DFT results

compound & space group & theory & remark & ΔH$_{mix}$ relative to PbGe$_3$SSe$_3$ (Cm) and PbGe$_3$STe$_3$ (Cm) [meV/atom] \\
\hline
PbGe$_3$STe$_2$Se & Cm, #8 & PET-OMat-S (machine-learned potential) & doubtful: the cell and its end members may not have kept one structure & 3.494 \\